Relaxed structures from a DFT study of C on N's site next to Zn on Al's site in AlN (P63mc)

They can include metastable forms, forms that only their symmetry keeps from distorting, and reference structures, such as a clean host or a free molecule. Many lattices were held, and may come from another functional. Learned potentials proposed many of the starting structures, and made any amorphous part.

A supercell with the defect (79 Al, 1 C, 79 N and 1 Zn atoms), relaxed in r2SCAN:
160
Lattice="-12.4285 0 0 6.2142 -5.3817 9.9579 -1.5536 13.4542 0" pbc="T T T"
Al -12.431 1.788 0.003
Al -9.318 1.788 0.005
Al -6.214 1.794 0.002
Al -3.108 1.795 0
Al -10.874 4.464 0.006
Al -7.767 4.483 0.006
Al -4.66 4.484 0.002
Al -1.555 4.483 0.005
Al -12.445 7.186 0.004
Al -9.305 7.186 0.005
Al -6.21 7.174 0.001
Al -3.111 7.175 0.001
Al -10.875 9.868 0.004
Al -7.764 9.871 0.001
Al -1.557 9.871 0
Al -12.429 12.558 0.002
Al -9.319 12.557 0.001
N -10.876 -0.9 1.899
N -7.762 -0.903 1.9
N -4.656 -0.89 1.894
N -1.563 -0.897 1.893
N -9.31 1.769 1.9
N -6.212 1.791 1.901
N -3.109 1.795 1.898
N -0.012 1.769 1.899
N -10.874 4.361 1.898
N -7.764 4.481 1.905
N -4.661 4.482 1.902
N -1.557 4.482 1.904
N -9.218 7.237 1.897
N -6.197 7.178 1.895
N -3.124 7.179 1.895
N -0.102 7.237 1.898
N -10.875 9.87 1.902
N -7.753 9.886 1.896
N -4.662 9.871 1.894
N -1.568 9.887 1.895
Zn -10.874 6.276 2.32
Al -10.875 0.893 2.488
Al -7.76 0.886 2.492
Al -4.659 0.899 2.492
Al -1.564 0.889 2.49
Al -9.306 3.56 2.495
Al -6.211 3.584 2.494
Al -3.11 3.586 2.493
Al -0.016 3.561 2.495
Al -7.742 6.277 2.494
Al -4.661 6.278 2.489
Al -1.58 6.278 2.494
Al -9.307 8.996 2.494
Al -6.212 8.97 2.485
Al -3.111 8.972 2.485
Al -0.014 8.997 2.494
Al -10.874 11.663 2.49
Al -7.758 11.669 2.49
Al -4.664 11.66 2.488
Al -1.562 11.671 2.487
N -9.319 -1.791 4.39
N -6.201 -1.78 4.391
N -3.111 -1.792 4.39
N -0.01 -1.779 4.388
N -7.755 0.884 4.392
N -4.658 0.901 4.392
N -1.568 0.888 4.391
N 1.554 0.889 4.39
N -9.296 3.542 4.39
N -0.025 3.542 4.39
N -6.211 3.583 4.393
N -3.109 3.586 4.393
N -7.722 6.278 4.39
N -4.661 6.276 4.389
N -1.6 6.28 4.389
N -9.295 9.015 4.389
N -6.208 8.973 4.388
N -3.113 8.975 4.388
N -0.026 9.015 4.389
C 1.553 6.279 4.563
Al -7.762 -0.904 4.98
Al -4.656 -0.887 4.987
Al -1.563 -0.897 4.982
Al 1.553 -0.902 4.978
Al -9.31 1.764 4.98
Al -6.211 1.791 4.985
Al -3.11 1.796 4.985
Al -0.012 1.765 4.98
Al 1.553 4.376 4.961
Al -7.768 4.483 4.976
Al -4.661 4.484 4.979
Al -1.553 4.485 4.976
Al -9.23 7.23 4.962
Al -6.193 7.18 4.982
Al -3.128 7.181 4.981
Al -0.091 7.231 4.963
Al -7.748 9.889 4.981
Al -4.662 9.871 4.979
Al -1.572 9.891 4.98
Al 1.554 9.868 4.976
N -6.208 -3.584 6.88
N -3.107 -3.587 6.879
N -0.005 -3.583 6.88
N 3.107 -3.586 6.876
N -7.766 -0.901 6.88
N -4.659 -0.893 6.889
N -1.556 -0.898 6.881
N 1.552 -0.901 6.878
N -6.212 1.791 6.888
N -3.109 1.793 6.888
N -0.002 1.786 6.879
N 3.108 1.785 6.88
N -7.767 4.483 6.876
N -4.661 4.487 6.879
N -1.554 4.484 6.876
N 1.553 4.474 6.875
N -9.314 7.18 6.876
N -6.21 7.178 6.881
N -3.112 7.178 6.88
N -0.009 7.182 6.877
Al 1.553 6.278 7.449
Al -6.213 -1.793 7.472
Al -3.106 -1.796 7.473
Al -0.002 -1.791 7.473
Al 3.107 -1.793 7.469
Al -7.767 0.891 7.471
Al -4.66 0.898 7.487
Al -1.555 0.893 7.472
Al 1.553 0.892 7.469
Al -6.213 3.589 7.467
Al -3.108 3.59 7.467
Al -0.01 3.58 7.466
Al 3.117 3.58 7.466
Al -7.759 6.274 7.466
Al -4.661 6.279 7.473
Al -1.563 6.275 7.466
Al -6.212 8.971 7.473
Al -3.109 8.971 7.471
Al -0.001 8.982 7.467
Al 3.107 8.981 7.466
N -4.66 -4.484 9.37
N -1.551 -4.486 9.368
N 1.554 -4.483 9.364
N 4.658 -4.485 9.363
N -6.219 -1.798 9.369
N -3.102 -1.799 9.369
N 0.001 -1.794 9.371
N 3.107 -1.794 9.368
N -4.66 0.897 9.402
N -1.549 0.894 9.368
N 1.554 0.894 9.365
N 4.657 0.894 9.367
N -6.216 3.596 9.365
N -3.105 3.595 9.365
N 0 3.587 9.363
N 3.107 3.588 9.364
N -7.769 6.283 9.363
N -4.66 6.28 9.371
N -1.551 6.282 9.363
N 1.552 6.279 9.352
Al 1.553 4.487 9.953
Al 0.002 7.178 9.952
Al 3.103 7.176 9.952
